First-principles data

Calculations on orthorhombic SnGeSi2O8 (Cmmm) with HSE06+BSE yield a refractive index at λ = 589 nm from the Bethe–Salpeter equation of 1.904.
Calculations on rhombohedral YAlO3 (R32) with HSE06+BSE yield a refractive index at λ = 589 nm from the Bethe–Salpeter equation of 2.016. Measurements on YAlO3 (perovskite) find a refractive index of 1.94 (emission peak 347 nm).
Calculations on CdCN2 (R-3m) with HSE06+BSE yield a refractive index at λ = 589 nm from the Bethe–Salpeter equation of 2.171.
With HSE06+BSE, we obtain for monoclinic ordered Sn0.25Si0.75O2 (C2/m) a refractive index at λ = 589 nm from the Bethe–Salpeter equation of 1.852.
With HSE06+BSE, we obtain for ZnZrO3 (R3c) a refractive index at λ = 589 nm from the Bethe–Salpeter equation of 2.224.
Calculations on tetragonal BeMg2ZnS4 (P-42m) with HSE06+BSE yield a refractive index at λ = 589 nm from the Bethe–Salpeter equation of 2.363.
Calculations on tetragonal Rb2CaCl2I2 (I4/mmm) (at 6 GPa) with HSE06+BSE yield a refractive index at λ = 589 nm from the Bethe–Salpeter equation of 2.000.
Calculations on diamond (C) (+1.2% uniaxial strain along [111]) with HSE06+BSE yield a refractive index at λ = 589 nm from the Bethe–Salpeter equation of 2.509. Experiment gives unstrained C (diamond, Fd-3m) a refractive index of 2.417 (white light).
With HSE06+BSE, we obtain for tetragonal Ba2ScTaO6 (P4/mmm) a refractive index at λ = 589 nm from the Bethe–Salpeter equation of 2.295.
With HSE06+BSE, we obtain for monoclinic Ga2Si2O7 (C2/m) a refractive index at λ = 589 nm from the Bethe–Salpeter equation of 1.883.
With G0W0+BSE, we obtain for BeO (P42/mnm) (+2% biaxial strain in the (110) plane, other dimensions held) a refractive index at λ = 589 nm from the Bethe–Salpeter equation of 1.708. Experimentally, unstrained BeO (bromellite (wurtzite type), P63mc) has a refractive index of 1.719 (at 589 nm).
Calculations on MgGeN2 (I-42d) (at 6 GPa) with HSE06+BSE yield a refractive index at λ = 589 nm from the Bethe–Salpeter equation of 2.282.
Calculations on monoclinic La2Hf2O7 (C2/m) with G0W0+BSE yield a refractive index at λ = 589 nm from the Bethe–Salpeter equation of 1.948.
Calculations on high-temperature hexagonal BaAl2O4 (+1.5% uniaxial strain along [0001]) with HSE06+BSE yield a refractive index at λ = 589 nm from the Bethe–Salpeter equation of 1.792. Experimentally, unstrained BaAl2O4 (P63) has a refractive index of 1.683 (at 589 nm).
With HSE06+BSE, we obtain for monoclinic BaSrScSbO6 (Cm) a refractive index at λ = 589 nm from the Bethe–Salpeter equation of 2.100.
Calculations on tetragonal Tl2ZnF4 (I4/mmm) with HSE06+BSE yield a refractive index at λ = 589 nm from the Bethe–Salpeter equation of 2.109.
Calculations on tetragonal SrClI (P4/nmm) (on the lattice of SrBrI) with G0W0+BSE yield a refractive index at λ = 589 nm from the Bethe–Salpeter equation of 1.970.
Calculations on Sr3S2Se (P-3m1) with HSE06+BSE yield a refractive index at λ = 589 nm from the Bethe–Salpeter equation of 2.434.
With HSE06+BSE, we obtain for cubic Mg6HfO8 (Fm-3m) a refractive index at λ = 589 nm from the Bethe–Salpeter equation of 1.865.
With HSE06+BSE, we obtain for zinc-blende ZnS (F-43m) (-3% uniaxial strain along [001], other dimensions held) a refractive index at λ = 589 nm from the Bethe–Salpeter equation of 2.631. When unstrained ZnS (sphalerite, F-43m) is measured, the refractive index is 2.37 (at 589 nm).
Calculations on tetragonal RbLiH2Cl4 (I422) with HSE06+BSE yield a refractive index at λ = 589 nm from the Bethe–Salpeter equation of 1.843.
Calculations on CaMgTe2 (R-3m) with HSE06+BSE yield a refractive index at λ = 589 nm from the Bethe–Salpeter equation of 3.146.
Calculations on rock-salt SrO (Fm-3m) (-2.4% uniaxial strain along [111]) with HSE06+BSE yield a refractive index at λ = 589 nm from the Bethe–Salpeter equation of 2.078. When unstrained SrO (rock-salt, Fm-3m) is measured, the refractive index is 1.88 (at 535 nm).
Calculations on tetragonal SiS2 (P42/nmc) with HSE06+BSE yield a refractive index at λ = 589 nm from the Bethe–Salpeter equation of 2.449.
Calculations on tetragonal CsPb2F5 (I4/mmm) (+0.8% uniaxial strain along [100]) with HSE06+BSE yield a refractive index at λ = 589 nm from the Bethe–Salpeter equation of 2.020.
Calculations on Ruddlesden-Popper Ba2SnO4 (I4/mmm) with G0W0+BSE yield a refractive index at λ = 589 nm from the Bethe–Salpeter equation of 2.092.
Calculations on wurtzite BAs with HSE06+BSE yield a refractive index at λ = 589 nm from the Bethe–Salpeter equation of 3.300. As measured, BAs (zincblende, F-43m) has a refractive index of 3.29 (298 K).
With G0W0+BSE, we obtain for tetragonal YBiO2I2 (P4mm) (+2% biaxial strain in the (001) plane) a refractive index at λ = 589 nm from the Bethe–Salpeter equation of 2.551.
Calculations on rhombohedral Sc2ZnSnO6 (R3) (-1% uniaxial strain along [0001]) with G0W0+BSE yield a refractive index at λ = 589 nm from the Bethe–Salpeter equation of 2.117.
Calculations on trigonal Cs3F2Br (P-3m1) with HSE06+BSE yield a refractive index at λ = 589 nm from the Bethe–Salpeter equation of 1.719.
With HSE06+BSE, we obtain for tetragonal ordered Mg0.4Zn0.6O (I4/mmm) (+3% biaxial strain in the (001) plane) a refractive index at λ = 589 nm from the Bethe–Salpeter equation of 2.041.
Calculations on cubic AlB3N4 (P-43m) with HSE06+BSE yield a refractive index at λ = 589 nm from the Bethe–Salpeter equation of 2.196.